Calculated properties

orthorhombic NiNb3Si3 (space group Immm), He in an interstitial position (He_i) by r2SCAN => binding energy of one added He atom -2.37 eV, volume that one added He atom takes up 4.2 Å³, change of the cell's net moment with one He atom added 0.00 μB